Simulation summary

compound; system; functional; remark; Bader charge of Na (at the start of migration) [e]; net spin moment (at the start of migration) [μB]; distance from Na to its nearest atom (at the start of migration) [Å]; strain energy of the glass (at the start of migration) [eV]
amorphous Ga₂O₃ with one added Na atom; charge state +1, averaged over cells; r2SCAN; a learned potential made the glass; 0.89; 0; 2.21; 0.53